First-principles data

formula	space group	method	bulk elastic modulus [GPa]
CoGaGe	F-43m	DFT-r2SCAN	141
Te4Sb3AsCl4	Cm	rVV10	21